Computed values

When IrZn15O12S4 in Cm, No. 8 is calculated with DFT (r2SCAN) (remark: the magnetic order is undecided), the total magnetic moment per atom is 0.03 μB/atom. We ran DFT (r2SCAN) on Tl2Cu2SnTe4 in Fmm2 and found that its atomic volume is 29.2 Å3/atom.